formula	symmetry	system	functional	remark	result
MnPd5Si	P4/mmm	-	DFT (PBEsol)	without LO-TO splitting	highest Γ-point phonon frequency 367 cm⁻¹
antiferroelectric PbZrO₃	-	biaxial ε_∥ = +1%, (001) plane	r2SCAN meta-GGA	-	orientationally averaged effective hole mass (harmonic average) 0.719 m0; energy relative to the unstrained structure 2.064 meV per atom; mean in-plane stress (negative in compression) 2.231 GPa
BeCuGaTe₃	No. 9	-	r2SCAN meta-GGA	-	orientationally averaged effective hole mass (harmonic average) 0.271 m0
Ag₂ZnSiTe₄	No. 82	-	HSE06 hybrid DFT	-	CBM effective mass 0.13 m0
TiTa₂Fe₃	No. 123	-	r2SCAN meta-GGA	doubtful	ΔE_f -0.1 eV/atom
Hf₂Si	No. 140	uniaxial [100] strain of +1.5%	WC	-	calculated bandgap energy 0.0 eV
ReNiSn	No. 215	-	DFT-LDA	-	net spin moment 0.0 μB per atom
MoTaS₄	No. 187	uniaxial [0001] strain of -1.5%	GW (G₀W₀@PBEsol)	-	near-Fermi-level density of states (DOS, window half-width ≈ 0.2 eV) 0.358 states/eV per atom